DFT results

Crystal & Symmetry & Case & Functional & Remark & Thermopower S with 1e+18 carriers/cm³ at 600 K [μV K⁻¹] & Thermopower S with 1e+19 carriers/cm³ at 600 K [μV K⁻¹] & Thermopower S with 1e+20 carriers/cm³ at 600 K [μV K⁻¹] & Thermopower S with 1e+21 carriers/cm³ at 600 K [μV K⁻¹] \\
\hline
SiSeS & Ima2, #46 & p-type carriers & r2SCAN + SOC & - & 715 & 517 & 319 & 127 \\
HgMgSe$_2$ & Pmn2$_1$, #31 & p-type carriers & r2SCAN + SOC & The undoped crystal's own electrons and holes change the coefficient by 10 μV/K or more up to 10¹⁸ per cm³ at 900 K, and the second set's often at heavier doping and lower temperature too. Those values hang on the gap, and on giving electrons and holes the same relaxation time. r2SCAN usually makes a gap too narrow. HSE06 gives these bands a gap of 1.31 eV & 588 & 390 & 196 & 64 \\
TmVO4 & I41/amd & holes & r2SCAN + SOC & - & 814 & 616 & 418 & 230 \\
CaC$_2$O$_2$N$_2$ & R3c, #161 & conduction-band electrons & HSE06 + SOC & - & -770 & -572 & -373 & -169 \\
LiCaSb & Pnma & electrons & HSE06 + SOC & - & -621 & -423 & -231 & -81 \\
ScBi$_3$O$_6$ & P2$_1$/c, #14 & conduction-band electrons & r2SCAN + SOC & - & -552 & -356 & -185 & -112 \\
Al$_2$SrSe$_4$ & Cccm, #66 & p-type carriers & r2SCAN + SOC & - & 702 & 504 & 307 & 121 \\
WCu$_2$Se$_4$ & P-42m, #111 & p-type carriers & HSE06 + SOC & - & 678 & 480 & 288 & 122 \\